Simulation summary

Compound; Space group; System; Theory; Remark; Δγ per 1% of sites (dilute random solution estimate) [mJ/m²]
Os (osmium); P63/mmc, hexagonal; In_Os at the (0001) I2 stacking fault; r2SCAN meta-GGA; "this method missed its lab check; the reference site may not be converged"; -50.6